DFT results

formula	space group	method	result
KRuP	#129	r2SCAN+rVV10	mean K Bader volume 29.3 Å³; mean Ru Bader volume 17.3 Å³; mean P Bader volume 34.6 Å³
ZrTa2Sn	Cmcm	r²SCAN	mean Zr Bader volume 17.0 Å³; mean Ta Bader volume 18.6 Å³; mean Sn Bader volume 27.7 Å³